Computed values

Formula  Space group  Case  Functional  Remark  Result
the gas-phase dissociative ionization e⁻ + CoOF2 → CoF2 + O⁺ + 2 e⁻  -  -  ωB97M-V//ωB97X-D3(BJ)  not checked against measurements  thermodynamic energy threshold E_thr at 0 K 15.20 eV
wet-chemical Si-H bond oxidation by aqueous H2O2 in a Si(GeH3)3-H cluster representing SiGe  -  3 more waters included explicitly, 1 mol dm⁻³ etchant, oxidation proceeds stepwise  ωB97M-V/SMD//B3LYP-D4  this method missed its lab check; in ωB97M-V/SMD it lies below a neighboring minimum, so is no barrier from that side  ΔG(separated reactants → TS1) for Si-O formation with 2 H transfers at 25 °C 102.7 kJ/mol
TiI3(ads) on Ti5Si3(0001) with Si/Ti termination  -  -  detailed balance with unit sticking on RPBE//rev-vdW-DF2  the same calculation in rev-vdW-DF2 missed its lab check on binding energies; its magnetic state may differ from rev-vdW-DF2's  base-10 logarithm of the desorption rate constant in s⁻¹ at 200 °C -17.2; base-10 logarithm of the desorption rate constant in s⁻¹ at 300 °C -11.1; base-10 logarithm of the desorption rate constant in s⁻¹ at 400 °C -6.8
gaseous MoO2(OH)2  -  name: dihydroxodioxomolybdenum  binary-encounter-Bethe (BEB) theory on Hartree-Fock orbitals with an ωB97M-V threshold  not checked against measurements; Hartree-Fock's electronic state may differ from DFT's  total EI cross section (100 eV) 9.39 Å²; total EI cross section (200 eV) 8.28 Å²; total EI cross section (500 eV) 5.28 Å²; total EI cross section (1000 eV) 3.31 Å²
clean (0001) facet of Ru  -  reaction iPrOH → OiPr* + H* (by O-H scission; iPrOH = isopropanol), 1.01 nm² periodic slab, gas held at 10 Pa  transition-state theory on r2SCAN+rVV10  this method missed its lab check on sticking probabilities; assumes that the H is carried off; with estimated vibrations  log₁₀ of the net reaction rate per surface site (s⁻¹) at 150 °C, side reactions ignored 4.5; log₁₀ of the net reaction rate per surface site (s⁻¹) at 250 °C, side reactions ignored 4.4; log₁₀ of the net reaction rate per surface site (s⁻¹) at 350 °C, side reactions ignored 4.2; log₁₀ of the net reaction rate per surface site (s⁻¹) at 450 °C, side reactions ignored 3.9
H-transfer step from adsorbed CH3CHOH to the Rh(111) surface, CH3CHOH* → CH3COH* + H*  -  -  harmonic transition-state theory on RPBE//rev-vdW-DF2  -  200 °C forward rate constant, log10(k/s⁻¹) 8.7; 300 °C forward rate constant, log10(k/s⁻¹) 9.5; 400 °C forward rate constant, log10(k/s⁻¹) 10.0; log10(k_rev/s⁻¹) at 300 °C, per site at unit coverages 3.5
alpha-Al2O3  R-3c  Si on O's site  r2SCAN with HSE06 band edges  an unsure finite-size correction  zero-phonon line energy E_ZPL for capture of a hole by the defect with charge +3 4.36 eV; structural relaxation energy after a defect of charge +3 captures a hole 1.34 eV; avg. phonon energy (h⁺ capture at q = +3) 83 meV; Huang–Rhys factor (lower bound) for hole capture in the +3 charge state 16.2; classical hole capture barrier (q = +3) 1.70 eV; luminescence band width at 300 K for capture of a hole by the defect with charge +3 0.82 eV
gas-phase reaction Ir(hfac)(CO)2 → Ir(CF3)(CO)2 + CF3C(O)CHCO  -  hfac: hexafluoroacetylacetonate  CCSD(T)//PBE0-D3(BJ)  not checked against measurements  molar reaction enthalpy at 298 K 296.2 kJ/mol
intermediate in the aqueous cleavage of the Ge-Si bond of GeH-Si at a corner of a ten-atom cage cut from silicon and capped with H, as on a (111) face, with Si elsewhere (a cluster model of SiGe) by F⁻  -  3 further explicit waters, etchant at 1 mol/L, direct path with no adduct; at this point: with the bond broken and a new group on the center  B3LYP-D4/C-PCM  -  length of the Ge–Si bond to the leaving group 4.421 Å
low quartz (SiO2)  -  F on the O site neighboring a vacancy on the Si sublattice, C1 geometry, q = 0  r²SCAN  -  fluorine–silicon bond distance in the defect center 1.569 Å; length of the defect's O-O bond 1.478 Å; total spin magnetic moment 1 μB
low-density a-InGaZnO4 model with ρ = 4.75 g·cm⁻³  -  O atom (bonded to 2 In, 1 Ga and 1 Zn; 2.77 Å from the defect) at an O vacancy (charge +2; the missing O was bonded to 1 In, 1 Ga and 2 Zn; nearest metals Zn at 2.0 Å, Ga at 2.1 Å, Zn at 2.1 Å, In at 2.9 Å and Zn at 3.1 Å)  HSE06 on r2SCAN geometries  such values missed their lab check; a learned potential made the glass  C_Q(¹⁷O) 2.63 MHz
zinc-blende GaP  -  C on the P site, 1×10²⁰ cm⁻³ of defects in the -1 charge state, neglecting phonon-carrier scattering  r2SCAN + T-matrix and Boltzmann transport  this method missed its lab check on dopants that give free carriers; the defect's scattering is probably a little low  average rate of phonon scattering by defects at 0.5 THz from bond-stiffness changes alone 0.00081 ns⁻¹; average rate of phonon scattering by defects at 1 THz from bond-stiffness changes alone 0.022 ns⁻¹; average rate of phonon scattering by defects at 1.5 THz from bond-stiffness changes alone 0.20 ns⁻¹; average rate of phonon scattering by defects at 2 THz from bond-stiffness changes alone 1.3 ns⁻¹; average rate of phonon scattering by defects at 3 THz from bond-stiffness changes alone 21 ns⁻¹
gas-phase dissociative ionization e⁻ + AlH3(PMe3) → AlH3 + PMe3⁺ + 2 e⁻  -  -  CCSD(T)//ωB97X-D3(BJ)  not checked against measurements  thermodynamic energy threshold E_thr at 0 K 8.94 eV
cubic InAs  F-43m  Cl on the As site, 1×10²⁰ cm⁻³ of defects in the +2 charge state, neglecting phonon-carrier scattering  HSE06 (partly with r2SCAN force constants) + T-matrix and Boltzmann transport  the same calculation in r2SCAN missed its lab check on dopants that give free carriers  lattice thermal conductivity at 300 K with defect scattering from the mass difference only 25.7 W/m-K
amorphous Si3N4 with 4.3 NH2 and 4.3 NH per nm²  -  reaction N-H* + HfCp(NMe2)3 → N-Hf(C5H5)(NMe2)2* + HNMe2 (HfCp(NMe2)3 = (cyclopentadienyl)tris(dimethylamido)hafnium) at a full inhibitor layer of CF3COOH (bound by CF3COOH + NH2* → C2O2F3* + NH3; 3.4 per nm²), 1.16 nm² cell  HSE06-D3(BJ)//r2SCAN+rVV10  not checked against measurements; its edge-sharing tetrahedra may be unusually reactive; one patch of a glass that a learned potential made; the slab has a lower form  ΔE, separated reactants → separated products 0.84 eV
monoclinic ZrO2  P21/c  oxygen–zirconium divacancy, q = -2, 3-fold coordinated O site, host O–Zr bond lengths 2.05–2.16 Å  r²SCAN  such values missed their lab check  O 1s initial-state CLS (binding-energy scale, perfect-crystal reference) of one atom at a distance of 2.2 Å from the defect centre -0.73 eV; O 1s initial-state CLS (binding-energy scale, perfect-crystal reference) of one atom at a distance of 2.3 Å from the defect centre -1.10 eV; O 1s initial-state CLS (binding-energy scale, perfect-crystal reference) of one atom at a distance of 2.5 Å from the defect centre -0.98 eV; O 1s initial-state CLS (binding-energy scale, perfect-crystal reference) of one atom at a distance of 2.6 Å from the defect centre -0.86 eV; O 1s initial-state CLS (binding-energy scale, perfect-crystal reference) of one atom at a distance of 3.0 Å from the defect centre -0.06 eV; initial-state O 1s BE shift vs. pristine bulk (one atom at 3.1 Å from the defect center, lower-valued of 2 distinct environments there) -0.31 eV
Cu  Fm-3m  uniaxial tension along [100] superimposed on a constant hydrostatic pressure of 8 GPa, other stress components relaxed, stress and strain relative to the hydrostatic state  RPBE  past the first instability in r2SCAN  σ_true at 25% tensile strain 25.2 GPa; σ_true at 27.5% tensile strain 26.7 GPa; σ_true at 30% tensile strain 27.9 GPa; σ_true at 32.5% tensile strain 28.8 GPa; σ_true at 35% tensile strain 29.4 GPa; σ_true at 37.5% tensile strain 29.7 GPa
reaction Co(EtCp)* + H* → Co* + EtCpH* on Co(0001)  -  EtCpH: 1-ethylcyclopentadiene  r2SCAN+rVV10//rev-vdW-DF2  this method puts whole depositions too far uphill  reaction energy with each species adsorbed separately 0.79 eV
adsorbed H2O on Si(111):CH3 with every surface Si site bearing one CH3  -  molecular adsorbate, areal density 0.87 nm⁻²  r2SCAN+rVV10  -  E_def(surface) 0.00 eV; deformation energy of the adsorbate 0.00 eV; adsorbate-surface interaction energy E_int at the adsorbed geometry -0.13 eV; adsorption energy contribution from nonlocal vdW correlation -0.05 eV; ΔZPE of adsorption 0.03 eV; maximum adsorbate vibrational wavenumber (harmonic approximation) 3890 cm^-1
Ga dangling bond (backed by three N) with added Cl near the interface of Al2O3 on Al0.25Ga0.75N(0001)  -  at a depth of 0.8 Å in Al0.25Ga0.75N, measured from interface 1 between its Ga face (0001) and Al2O3  HISS  one site in one model; the site was built around H, so may be tight; a lower structure may be missing; not checked against measurements  E_bind of Cl (isolated-atom reference, positive = stable against loss of the atom), same charge +1 with and without the atom -0.05 eV; E_bind of Cl (isolated-atom reference, positive = stable against loss of the atom), same charge 0 with and without the atom 3.07 eV; Cl removal energy referenced to the free atom at EF = (Ec + Ev)/2 of Al0.25Ga0.75N (positive if bound) 1.89 eV; binding energy relative to an isolated Cl atom with the Fermi level at the conduction band minimum of Al0.25Ga0.75N (positive = bound) 2.47 eV
amorphous In-Ga-Zn oxide (In:Ga:Zn = 2:2:1)  -  O atom (bonded to 1 Ga and 2 Zn at 1.88 to 2.03 Å), defect-free, quenched sample 1  LAK on r2SCAN geometries  such values missed their lab check; a learned potential made the glass  C_Q(¹⁷O) -3.13 MHz
the reaction SiCl2CH3* → CH3* + SiCl2* on Si-terminated IrSi(011) (axes b < a < c)  -  -  rev-vdW-DF2  not checked against measurements  reaction energy with each species adsorbed separately -0.40 eV
the reaction Ta(NH2)F* → Ta(HF)(NH)* on N-terminated ε-TaN(10-11)  -  -  harmonic transition-state theory on optB88-vdW//rev-vdW-DF2  the same calculation in rev-vdW-DF2 missed its lab check on barriers  200 °C forward rate constant, log10(k/s⁻¹) -12.4; 300 °C forward rate constant, log10(k/s⁻¹) -7.8; 400 °C forward rate constant, log10(k/s⁻¹) -4.5; log10 of the reverse rate coefficient in s⁻¹ at 300 °C 9.9
extra Al atom in hydrogenated amorphous silicon carbide (SiC:H) with 42% H  -  net charge +1, Fermi energy at midgap, cell average over ground-state sites  PBEsol on r2SCAN geometries  not checked against measurements; the glass is a bond-switching model  E_sol (ref. bulk Al) 1.51 eV; E_sol vs. isolated Al atom -2.30 eV